Simulation summary

Compound  Symmetry  Case  Functional  Electronic density of states near the Fermi level (within about 0.4 eV) [states/eV per atom]  Spin polarization around the Fermi energy [%]  Highest spin magnetic moment among all atomic sites [Bohr magnetons]
Ir3Mn  I4/mmm  FM configuration  DFT-r2SCAN  0.923  19.56  3.369